{"compound": "InS", "system": "sheet", "method": "PBE0@PBE", "valence band maximum below the vacuum level [eV]": 7.28}
{"compound": "ZrAsBr", "system": "freestanding sheet, +4% in-plane biaxial strain", "method": "PBEsol", "remark": "doubtful", "valence band maximum below the vacuum level [eV]": 6.42}
{"compound": "As₂Se₃", "system": "freestanding sheet", "method": "WC", "valence band maximum below the vacuum level [eV]": 5.13}
{"compound": "Mo₃S₄Se₂", "system": "freestanding sheet", "method": "PBE", "valence band maximum below the vacuum level [eV]": 5.65}
{"compound": "PbSnI₆", "system": "freestanding sheet, +4.8% in-plane biaxial strain", "method": "PBEsol", "valence band maximum below the vacuum level [eV]": 6.39}
{"compound": "Sb₂Ge₃O₉", "system": "freestanding sheet, +1.5% in-plane uniaxial strain perpendicular to the shortest lattice vector, other dimensions fixed", "method": "LDA", "valence band maximum below the vacuum level [eV]": 6.64}
{"compound": "PtAsF", "system": "freestanding sheet, +1.5% in-plane uniaxial strain perpendicular to the shortest lattice vector", "method": "LDA", "remark": "doubtful", "valence band maximum below the vacuum level [eV]": 6.35}
{"compound": "InTe", "system": "freestanding sheet", "method": "HSEsol", "valence band maximum below the vacuum level [eV]": 5.97}
{"compound": "SnSSe", "system": "freestanding sheet", "method": "HSE03", "remark": "doubtful", "valence band maximum below the vacuum level [eV]": 6.72}
{"compound": "HSnPO3", "system": "sheet, +0.75% uniaxial strain in its plane, at right angles to a shortest lattice vector", "method": "PBEsol", "valence band maximum below the vacuum level [eV]": 6.07}
{"compound": "SnGeS₂Se₂", "system": "freestanding sheet", "method": "PBE", "remark": "doubtful", "valence band maximum below the vacuum level [eV]": 6.21}
{"compound": "ordered Cd₀.₅Zn₀.₅Cl₂", "system": "freestanding sheet", "method": "PBE", "valence band maximum below the vacuum level [eV]": 7.88}
{"compound": "Ti₂MoS₄Se₂", "system": "freestanding sheet", "method": "PW91", "remark": "doubtful", "valence band maximum below the vacuum level [eV]": 6.20}
{"compound": "H₃OCl", "system": "freestanding sheet", "method": "WC", "valence band maximum below the vacuum level [eV]": 7.47}
{"compound": "Bi₃Sb₃Se₂STe₆", "system": "freestanding sheet, +3% in-plane uniaxial strain perpendicular to the shortest lattice vector", "method": "PBE", "remark": "doubtful", "valence band maximum below the vacuum level [eV]": 5.89}
{"compound": "GaS", "system": "freestanding sheet", "method": "r2SCAN+rVV10", "valence band maximum below the vacuum level [eV]": 6.58}
{"compound": "BiSbS₃", "system": "freestanding sheet", "method": "PBE", "valence band maximum below the vacuum level [eV]": 6.00}
{"compound": "ordered MoSe₀.₅Te₁.₅", "system": "freestanding sheet, +1% uniaxial strain along the shortest lattice vector", "method": "PBE", "remark": "doubtful", "valence band maximum below the vacuum level [eV]": 5.12}
{"compound": "Sn₃PbO₄", "system": "freestanding sheet, +1.6% in-plane uniaxial strain perpendicular to the shortest lattice vector", "method": "HSE06@PBE", "remark": "doubtful", "valence band maximum below the vacuum level [eV]": 6.03}
{"compound": "BiGaTe₃", "system": "freestanding sheet, at the lattice parameters of BiSbTe₃", "method": "rSCAN", "remark": "doubtful", "valence band maximum below the vacuum level [eV]": 4.57}
{"compound": "Sb2SeTe2", "system": "sheet", "method": "HSE06@PBE", "remark": "doubtful", "valence band maximum below the vacuum level [eV]": 4.97}
{"compound": "AsP", "system": "freestanding sheet", "method": "rSCAN", "valence band maximum below the vacuum level [eV]": 4.76}
{"compound": "ordered SnS₀.₅Se₁.₅", "system": "freestanding sheet", "method": "PBE", "remark": "doubtful", "valence band maximum below the vacuum level [eV]": 5.96}
{"compound": "NiO₂", "system": "freestanding sheet, +3% in-plane biaxial strain", "method": "PBEsol", "valence band maximum below the vacuum level [eV]": 7.96}